ωB97M-V/SMD//B3LYP-D4 run on second transition state in the aqueous cleavage of the Ti-O bond of Ti(OH)3-OSi(OH)3 (a cluster model of a silicate of Ti) by HF2⁻, 3 further explicit waters, etchant at 1 mol/L, a path on which the metal first binds the new group; at this point: Ti-F forms finished: Wiberg bond index of the forming Ti–F bond = 0.07